Calculated properties

r2SCAN predicts that Co5Ga4Te2 (R-3m) has a formation energy of -0.12 eV/atom.
r2SCAN predicts that CsRb3Ba4Zr4Nb4O24 (P-43m) has a formation energy of -3.15 eV/atom.
HSE06 predicts that Cu1 Mg1 Na1 S4 Sn1 (Pc) has a formation energy of -0.90 eV/atom.
r2SCAN gives Al3 K3 Sb4 (Pnna) a formation energy of -0.47 eV/atom.